α-cristobalite SiO2(101) surface with 4.9 single silanols/nm², etch step (*O)Si(OH)3 + H3PO4(g) → *OH + Si(OH)3(OPO(OH)2)(g) (H3PO4 breaking the last Si-O back bond; once the site has reacted with 2 H2O), 1.63 nm² surface cell; r²SCAN+rVV10 (remark: not checked against measurements); E_ads = E(surface + reactant) − E(surface) − E(reactant) -1.38 eV; reaction energy from separated reactants to separated products 0.56 eV; net energy change from separated reactants to separated products at the best site located 0.38 eV
otherwise chlorine-terminated Si(001)-2×1 surface, reaction PCl3(g) → PCl2* + Cl* (dissociative adsorption) at the two atoms of one dimer (bare Si and bare Si), 2.36 nm² supercell; RPBE//r²SCAN+rVV10 (remark: not checked against measurements); E(pre-reaction complex) − E(surface) − E(gas-phase reactant) 0.41 eV; final-state energy referenced to the separated reactants -1.44 eV